Calculated properties

Within DFT-PBEsol, Ge_C (site 3 of 3) in 6H-silicon carbide (P6₃mc) (substitution level 1/24) is found to have a substitution energy of 4.68 eV.

Within MACE-MPA-0 (machine-learned potential), O_N in NTiZr (Pmn2₁) (substitution level 1/8) is found to have a substitution energy of -1.76 eV.

Rh_W in Al₅W (P6₃22) (substitution level 1/8) was studied in DFT-PBEsol (remark: doubtful), where its substitution energy equals -0.84 eV.

Sn substituting for Ga (next to 4 As) in Ga8P3As3Sb2 (Amm2) (1 in 16) was studied in WC (remark: doubtful: it includes the strain energy of another functional's geometry), where its substitution energy equals 1.18 eV.

Hg substituting for Zn in ZnSn2 (Fm-3m) (1 in 8) was studied in r2SCAN+SOC, where its substitution energy equals 0.17 eV.

Ga_B (site 1 of 3) in yttrium tetraboride (YB₄) (P4/mbm) (substitution level 1/32) was studied in DFT-r2SCAN, where its substitution energy equals 4.81 eV.

Within SevenNet-0 (machine-learned potential), Sn_Ir in Ir₃Nb (Pm3̄m) (substitution level 1/24) is found to have a substitution energy of 1.09 eV.

Pt_Nb in AlCNb₂ MAX phase (P6₃/mmc) (substitution level 1/16) was studied in DFT-PBEsol, where its substitution energy equals 2.09 eV.

Within DFT-r2SCAN, Co_Pt (7-fold site) in Pt₃Si₂Sr (P6₃/mmc) (substitution level 1/18) is found to have a substitution energy of 1.42 eV.

W_Ni in Co₃Ni (P6₃/mmc) (substitution level 1/6) was studied in MACE-MPA-0 (machine-learned potential), where its substitution energy equals 0.59 eV.

Within vdW-DF2, Li_Cd in Cd₂CsRbSb₂ (P4mm) (substitution level 1/8) (remark: doubtful: it includes the strain energy of another functional's geometry) is found to have a substitution energy of -0.77 eV.

Within DFT-HSE06, Cu substituting for Ga in Ba3Ga2Al3 (P63/mmc) (1 in 8) is found to have a substitution energy of 0.96 eV.

Within DFT-r2SCAN, As_S (site 1 of 8) in MoS₈TaW₂ (Cm) (substitution level 1/32) (remark: doubtful: it includes the strain energy of another functional's geometry) is found to have a substitution energy of 2.03 eV.

Sb substituting for Te (site 2 of 4) in Pb5SnTe6 (P2/m) (1 in 12) was studied in DFT-PBEsol, where its substitution energy equals 1.05 eV.

As_Ge (site 1 of 5) in C₂Ge₅Si₆Sn (P1) (substitution level 1/10) was studied in DFT-r2SCAN, where its substitution energy equals 0.31 eV.

B_C (site 1 of 4) in C₄Ge₇Si₅ (P1) (substitution level 1/8) was studied in DFT-r2SCAN, where its substitution energy equals -1.48 eV.